{"compound": "trigonal Pd2Pt3Zn4", "space_group": "P-3m1", "method": "PET-MAD-S 1.6 (machine-learned potential)", "minimum optical phonon frequency ω_min at the Γ point (imaginary modes negative) [cm^-1]": 65.17}
{"compound": "trigonal Cu7Ni2", "space_group": "P-31m", "method": "DFT (PBEsol)", "minimum optical phonon frequency ω_min at the Γ point (imaginary modes negative) [cm^-1]": 108.7}
{"compound": "Ti8C2N3", "space_group": "C2/m", "method": "PET-OMAD-S (machine-learned potential)", "minimum optical phonon frequency ω_min at the Γ point (imaginary modes negative) [cm^-1]": 234.3}
{"compound": "tetragonal BaO8SrW2", "space_group": "I-4m2", "method": "DFT (PBEsol)", "minimum optical phonon frequency ω_min at the Γ point (imaginary modes negative) [cm^-1]": 52.78}
{"compound": "tetragonal CuSn4Ti", "space_group": "P4/mcc", "method": "MACE-MPA-0 (machine-learned potential)", "minimum optical phonon frequency ω_min at the Γ point (imaginary modes negative) [cm^-1]": 53.52}
{"compound": "tetragonal Nb5Ru3", "space_group": "P4/mmm", "method": "DFT (PBEsol)", "minimum optical phonon frequency ω_min at the Γ point (imaginary modes negative) [cm^-1]": 65.16}
{"compound": "hexagonal C2GeInSc4", "space_group": "P-6m2", "method": "MACE-MPA-0 (machine-learned potential)", "minimum optical phonon frequency ω_min at the Γ point (imaginary modes negative) [cm^-1]": 51.23}
{"compound": "tetragonal Al5CuNi4", "space_group": "P4/mmm", "method": "MACE-MPA-0 (machine-learned potential)", "minimum optical phonon frequency ω_min at the Γ point (imaginary modes negative) [cm^-1]": 88.92}
{"compound": "trigonal Pd7Pt2", "space_group": "P-31m", "method": "MACE-MPA-0 (machine-learned potential)", "minimum optical phonon frequency ω_min at the Γ point (imaginary modes negative) [cm^-1]": 73.17}
{"compound": "monoclinic C4Si3W", "space_group": "Cm", "method": "PET-OMAD-S (machine-learned potential)", "minimum optical phonon frequency ω_min at the Γ point (imaginary modes negative) [cm^-1]": 123.6}
{"compound": "tetragonal BiLaY", "space_group": "I4/mmm", "method": "SevenNet-0 (machine-learned potential)", "minimum optical phonon frequency ω_min at the Γ point (imaginary modes negative) [cm^-1]": 43.93}
{"compound": "tetragonal BaCoGe", "space_group": "P4/nmm", "method": "PET-OMat-S (machine-learned potential)", "minimum optical phonon frequency ω_min at the Γ point (imaginary modes negative) [cm^-1]": 56.23}
{"compound": "V4In2CN", "space_group": "P-3m1", "method": "MACE-MPA-0 (machine-learned potential)", "minimum optical phonon frequency ω_min at the Γ point (imaginary modes negative) [cm^-1]": 49.50}
{"compound": "orthorhombic CuPtSb", "space_group": "Cmce", "method": "MACE-MPA-0 (machine-learned potential)", "minimum optical phonon frequency ω_min at the Γ point (imaginary modes negative) [cm^-1]": 41.51}
{"compound": "monoclinic Al2Au2Cu3", "space_group": "C2/m", "method": "PET-OMAD-S (machine-learned potential)", "minimum optical phonon frequency ω_min at the Γ point (imaginary modes negative) [cm^-1]": 74.45}
{"compound": "orthorhombic Pt2Ru5", "space_group": "Immm", "method": "PET-MAD-S 1.6 (machine-learned potential)", "minimum optical phonon frequency ω_min at the Γ point (imaginary modes negative) [cm^-1]": 82.20}
{"compound": "tetragonal CuTi4Zn", "space_group": "P4/mmm", "method": "DFT (PBEsol)", "minimum optical phonon frequency ω_min at the Γ point (imaginary modes negative) [cm^-1]": 115.1}
{"compound": "orthorhombic cobalt phosphosulfide (CoPS)", "space_group": "Pmn2_1", "method": "DFT (PBEsol)", "minimum optical phonon frequency ω_min at the Γ point (imaginary modes negative) [cm^-1]": 197.7}
{"compound": "In2Al2BAs5", "space_group": "R3m", "method": "MACE-MPA-0 (machine-learned potential)", "minimum optical phonon frequency ω_min at the Γ point (imaginary modes negative) [cm^-1]": 33.10}
{"compound": "orthorhombic Ba2CuZn", "space_group": "Amm2", "method": "MACE-MPA-0 (machine-learned potential)", "minimum optical phonon frequency ω_min at the Γ point (imaginary modes negative) [cm^-1]": 56.91}
{"compound": "tetragonal Co2Ge2Y", "space_group": "P4/nmm", "method": "MACE-MPA-0 (machine-learned potential)", "minimum optical phonon frequency ω_min at the Γ point (imaginary modes negative) [cm^-1]": 77.18}
{"compound": "tetragonal Ag5Zr", "space_group": "P4/mmm", "method": "PET-MAD-S 1.6 (machine-learned potential)", "minimum optical phonon frequency ω_min at the Γ point (imaginary modes negative) [cm^-1]": 62.07}
{"compound": "cubic Cl6Cs2MnTl", "space_group": "Fm-3m", "method": "SevenNet-l3i5 (machine-learned potential)", "minimum optical phonon frequency ω_min at the Γ point (imaginary modes negative) [cm^-1]": 15.11}
{"compound": "rhombohedral InPd4Sc2Y", "space_group": "R-3m", "method": "MACE-MPA-0 (machine-learned potential)", "minimum optical phonon frequency ω_min at the Γ point (imaginary modes negative) [cm^-1]": 51.74}
{"compound": "tetragonal NiPd2", "space_group": "I4/mmm", "method": "MACE-MPA-0 (machine-learned potential)", "minimum optical phonon frequency ω_min at the Γ point (imaginary modes negative) [cm^-1]": 116.7}
{"compound": "tetragonal FeHf6Ni", "space_group": "I4/mmm", "method": "DFT (PBEsol)", "minimum optical phonon frequency ω_min at the Γ point (imaginary modes negative) [cm^-1]": 78.29}
{"compound": "rhombohedral In2LaMgPd4", "space_group": "R-3m", "method": "PET-OMAD-S (machine-learned potential)", "minimum optical phonon frequency ω_min at the Γ point (imaginary modes negative) [cm^-1]": 49.77}
{"compound": "FeCo3Ge", "space_group": "Cmcm", "method": "r2SCAN meta-GGA", "minimum optical phonon frequency ω_min at the Γ point (imaginary modes negative) [cm^-1]": 69.41}
{"compound": "orthorhombic As4La5P", "space_group": "Immm", "method": "PET-OMat-S (machine-learned potential)", "minimum optical phonon frequency ω_min at the Γ point (imaginary modes negative) [cm^-1]": 61.49}
{"compound": "VRuAg2", "space_group": "P4/nmm", "method": "PET-OMAD-S (machine-learned potential)", "minimum optical phonon frequency ω_min at the Γ point (imaginary modes negative) [cm^-1]": 57.05}
{"compound": "orthorhombic RuTa6W5", "space_group": "Immm", "method": "DFT (PBEsol)", "minimum optical phonon frequency ω_min at the Γ point (imaginary modes negative) [cm^-1]": 116.1}
{"compound": "orthorhombic Ag2GeHgS2Se2", "space_group": "Fmm2", "method": "DFT (PBEsol)", "minimum optical phonon frequency ω_min at the Γ point (imaginary modes negative) [cm^-1]": 16.62}